Calculated properties

W2MoAl (space group P42/mmc) by PET-OMAD-S (machine-learned potential) (remark: without LO-TO splitting) => top zone-centre optical mode 351 cm-1
Ba2GeAl (space group R3m) by HSE06 (remark: without LO-TO splitting) => top zone-centre optical mode 301 cm-1
Ti4Ta4SiGe3 (space group Amm2), +2.4% biaxial strain in the (100) plane, other dimensions held by MACE-MPA-0 (machine-learned potential) (remark: without LO-TO splitting) => top zone-centre optical mode 307 cm-1
InGaPAs (space group R3m), -1.5% biaxial strain in the (0001) plane by CHGNet 0.3.0 (machine-learned potential) (remark: without LO-TO splitting) => top zone-centre optical mode 240 cm-1
La5Ag (space group P4/mmm), +3% biaxial strain in the (110) plane by PBEsol (remark: without LO-TO splitting) => top zone-centre optical mode 104 cm-1
pyrite-type SnO2 (space group Pa-3), +0.5% uniaxial strain along [111] by r2SCAN (remark: without LO-TO splitting) => top zone-centre optical mode 654 cm-1 [measured: unstrained SnO2 (rutile, P42/mnm): highest zone-centre phonon = 776 cm⁻¹ (B2g Raman)]
TaPd2Zn (space group P4/mmm) by PBEsol (remark: without LO-TO splitting) => top zone-centre optical mode 211 cm-1
delta-AuSn, -2.4% biaxial strain in the (0001) plane by HSE06 (remark: without LO-TO splitting) => top zone-centre optical mode 144 cm-1
NbO (space group Pm-3m) by PET-OMat-S (machine-learned potential) (remark: without LO-TO splitting) => top zone-centre optical mode 497 cm-1
SrInGa (space group P3m1) by PET-MAD-S 1.6 (machine-learned potential) (remark: doubtful: it relaxed to a cell whose proportions differ from the given one's by over 8%; without LO-TO splitting) => top zone-centre optical mode 203 cm-1
Mg3Cu4Al (space group P4/mmm) by PET-OMat-S (machine-learned potential) (remark: without LO-TO splitting) => top zone-centre optical mode 283 cm-1
V4SiC2S (space group P-6m2) by PET-OMat-S (machine-learned potential) (remark: without LO-TO splitting) => top zone-centre optical mode 657 cm-1
NaLi2Bi (space group R3m) by PET-OMat-S (machine-learned potential) (remark: without LO-TO splitting) => top zone-centre optical mode 361 cm-1
CoNi5 (space group P4/mmm), -0.8% uniaxial strain along [110] by MEAM (force field) (remark: without LO-TO splitting) => top zone-centre optical mode 320 cm-1
wurtzite CdSe (space group P63mc), -0.75% uniaxial strain along [11-20] by PBEsol (remark: without LO-TO splitting) => top zone-centre optical mode 184 cm-1
CaSc2Se4 (space group I422) by r2SCAN (remark: without LO-TO splitting) => top zone-centre optical mode 331 cm-1
Ti4PtLi (space group P4/mmm) by HSE06 (remark: doubtful: it relaxed to a cell whose proportions differ from the given one's by over 8%; without LO-TO splitting) => top zone-centre optical mode 390 cm-1
ZrPd (space group P4/nmm) by PBEsol+SOC (remark: without LO-TO splitting) => top zone-centre optical mode 211 cm-1
CuSeO3 (space group P-1), at 8 GPa by rVV10 (remark: not the ground state; without LO-TO splitting) => top zone-centre optical mode 730 cm-1
Ba2LuTaO6 (space group Fm-3m) by PBEsol (remark: without LO-TO splitting) => top zone-centre optical mode 820 cm-1
SrAg2Se2 (space group P-3m1) by LDA (remark: without LO-TO splitting) => top zone-centre optical mode 180 cm-1
In3AlAs2Sb2 (space group P3m1), at 2 GPa by r2SCAN (remark: without LO-TO splitting) => top zone-centre optical mode 348 cm-1
AlGa2P2Sb (space group Cm), +1% biaxial strain in the (100) plane by r2SCAN (remark: without LO-TO splitting) => top zone-centre optical mode 421 cm-1
LaAuO (space group P4/nmm) by PBEsol (remark: without LO-TO splitting) => top zone-centre optical mode 448 cm-1